Computed values

Compound, Space group, Case, Method, Remark, Result
m-HfO₂, -, "C_O–Ta_Hf center, charge -2, spin 1/2, on the O site with 4 Hf at a mean 2.20 Å, about C1 symmetry, nucleus: Hf with 7 O at 2.05 to 2.26 Å, 3.43 Å from the atom with the most spin", DFT-HSE06, -, atomic spin population (Voronoi partitioning) 0.010 electrons; d-orbital spin population in the atom's PAW sphere 0.009 electrons
α-cristobalite SiO₂(101) at a hydroxyl coverage of 4.9 nm⁻² (one OH per silanol Si), -, "reaction O-AlMe2* + H2O2 → O-AlMe(OOH)* + CH4 (co-reactant's ligand exchange; following O-H* + AlMe3 → O-AlMe2* + CH4; the grafted Al is bonded to one O and one OH of the surface), 1.63 nm² cell", transition-state theory on r2SCAN+rVV10, this method missed its lab check on barriers, log10 of the rate constant (s⁻¹) for reaction from the adsorbed state at 400 °C 7.8
4H-SiC, P6₃mc, "O_C–V_C center, on the hexagonal site of C and the quasi-cubic site of C, net spin 1 μB at charge +3 and 0 μB at charge +2", DFT-r2SCAN, one charge is never the lowest (negative U); the pair isn't bound at some charges; one charge would lose its carrier to a band; such values missed their lab check, "lattice relaxation energy in charge state +3, starting from the relaxed structure of charge state +2 0.49 eV; Huang–Rhys factor on the q = +3 potential energy surface, starting from the q = +2 structure 10; energy of the effective phonon mode at charge +3, 1D configuration coordinate for the +3/+2 transition 43 meV; lattice relaxation energy in charge state +2, starting from the relaxed structure of charge state +3 0.55 eV; Huang–Rhys factor on the q = +2 potential energy surface, starting from the q = +3 structure 10; energy of the effective phonon mode at charge +2, 1D configuration coordinate for the +3/+2 transition 49 meV"
NiSi, Pnma, "F randomly substituted for Si, 3.1 per 100 lattice sites, or 6% of the Si sites", r2SCAN on PBEsol geometries, "a cell changed shape, which a film might not allow", approximate Ni share of the projected DOS at the Fermi level 82 %; approximate Si share of the projected DOS at the Fermi level 17 %; approximate F share of the projected DOS at the Fermi level 2 %
fluorine adatom on iridium (110), -, -, DFT-PBEsol, not checked against measurements, adsorption energy relative to the free atom (negative = bound) -4.264 eV
HfZrO₄, P-1, "point defect Agᵢ, an ordered alloy", DD-RSH-CAM, -, "d_min(Ag–O), q = +3 1.94 Å; d_min(Ag–O), q = +2 2.05 Å; d_min(Ag–O), q = +1 2.13 Å; d_min(Ag–O), q = -1 2.12 Å"
amorphous phase of InGaZnO₄ (3 K/ps quench), -, "mean spectrum of 8 random O atoms, defect-free, quenched sample 6, 1 eV broadening, energy scale calibrated to ZnO's measured peak", LAK with a full core hole on r2SCAN geometries, such values missed their lab check; a learned potential made the glass, "photon energy at which the O K-edge absorption cross section first reaches 0.25 Mb 531.99 eV; E_centroid (O K-edge XAS, 528–548 eV) 538.44 eV; energy position E_max of the only O K-edge XAS maximum 534.4 eV"
amorphous InGaZnO_x (In/Ga/Zn molar ratio 1/1/2), -, "O atom (neighbours Zn at 1.85 Å (which has 3 O), Zn at 2.02 Å (4 O), Zn at 2.02 Å (4 O), In at 2.14 Å (5 O)), defect-free, quenched sample 7, rearranged to a lower form, 1 eV broadening, energy scale calibrated to ZnO's measured peak", r2SCAN with a full core hole, such values missed their lab check; a learned potential made the glass, "photon energy at which the O K-edge absorption cross section first reaches 0.25 Mb 532.27 eV; E_centroid (O K-edge XAS, 528–548 eV) 538.74 eV; E_peak (O K-edge XAS, peak 1 of 3) 534.5 eV; O K-edge XAS peak position (peak 2 of 3) 537.4 eV; energy of the 3rd of 3 absorption maxima at the oxygen K edge 542.2 eV"
"hydroxylated In₂O₃ (bixbyite) (111), 3.4 bridging OH/nm^2", -, "reaction O-H* + Ga(NMe2)3 → O-Ga(NMe2)2* + HNMe2 (first ligand exchange), 1.78 nm² cell", rev-vdW-DF2//r2SCAN+rVV10, not checked against measurements; the path is probably at a poor site, "overall reaction energy, from separated reactants to separated products -1.69 eV; E(adsorbed products) − E(separated reactants), before desorption -1.66 eV"
S diffusion along the (11-24)[1-100] symmetric tilt grain boundary in hcp Ru, -, -, RPBE, the same calculation in r2SCAN missed its lab check, Q = E_f + E_m along [1-100] (E_f = 0 if no defect must form) 1.89 eV; Q = E_f + E_m along [22-4-3] (E_f = 0 if no defect must form) 1.83 eV